{"compound": "Hf4Au2AlIn", "space_group": "P4/mmm, tetragonal", "system": "m/n superlattice, m = 1, n = 1", "method": "r2SCAN", "V/N [Å³ per atom]": 19}
{"compound": "InGaBiAs", "space_group": "Pmm2, orthorhombic", "system": "m/n superlattice, m = 1, n = 1", "method": "r2SCAN+D3(BJ)", "V/N [Å³ per atom]": 30}
{"compound": "Fe2ZnSi", "space_group": "P4/mmm, tetragonal", "method": "PBEsol", "V/N [Å³ per atom]": 11}
{"compound": "K2Ga2O2TeS", "space_group": "Pmm2, orthorhombic", "system": "m/n superlattice, m = 3, n = 3", "method": "SevenNet-0 (machine-learned potential)", "V/N [Å³ per atom]": 24}
{"compound": "Sc2VPO8", "space_group": "I-4m2, tetragonal", "system": "m/n superlattice, m = 1, n = 1", "method": "PBEsol", "V/N [Å³ per atom]": 11}
{"compound": "BaCaPt4Bi2Sb2", "space_group": "P21/m", "system": "2 + 2 superlattice", "method": "PBEsol", "V/N [Å³ per atom]": 24}
{"compound": "Zr3CuAuIn", "space_group": "Pmma", "system": "2 + 2 superlattice", "method": "r2SCAN", "V/N [Å³ per atom]": 20}
{"compound": "TaTi", "space_group": "P-3m1, trigonal", "system": "m/n superlattice, m = 2, n = 2", "method": "EAM (force field)", "V/N [Å³ per atom]": 18}